Simulation summary

Within DFT (r2SCAN), Ir_C in 4H-SiC (4H polytype, quasi-cubic (k) C site, charge +1) is found to have a d_Ir–Si (3 nearest Si) of 2.19 Å, an Ir–Si bond-stretching stiffness for each of the 3 Si atoms closest to Ir of 19.9 eV/Å², a distance between Ir and its 4th closest Si neighbour of 2.21 Å and an Ir–Si stretching force constant for the 4th nearest Si atom of 18.8 eV/Å².